We ran r2SCAN on Pd5CuAu6 (space group Cmmm) and found that its density of states at the Fermi level is 0.29 per eV per atom.
When LiAgBr2 (space group P-4m2) is calculated with r2SCAN+rVV10 shifted to the HSE06 gap, the ordinary refractive index at 589 nm is 1.85 and the n (E ∥ c, λ = 589 nm) is 1.87.